DFT results

crystal & symmetry & functional & computed band gap [eV] \\
\hline
NiPt$_{3}$Zn$_{4}$ & P2/m, no. 10 & r2SCAN & 0.0 \\
LiMgInTeO$_{6}$ & R3, no. 146 & HSE06 & 3.7 \\